| Formula | Space group | System | Functional | Remark | Surface formation energy [J/m^2] |
|---|---|---|---|---|---|
| tetragonal Pd-Cu-Zn-Al compound PdCuZnAl | No. 99 | (110) surface plane, thickness t = 8.6 Å | HISS | doubtful: it includes the strain energy of another functional's geometry | 1.28 |
| orthorhombic Hf-Pd-Ga compound HfPdGa₂ | No. 62 | (100) surface plane, thickness t = 6.5 Å | r2SCAN+SOC | doubtful: it includes the strain energy of another functional's geometry | 1.70 |
| trigonal strontium phosphide Sr₃P₂ | No. 164 | (101̄0) surface plane, thickness t = 13.2 Å | r2SCAN meta-GGA | - | 1.18 |
| orthorhombic strontium beryllium phosphide Sr₂BeP₂ | No. 36 | (100) surface plane, thickness t = 7.9 Å | r2SCAN meta-GGA | - | 0.96 |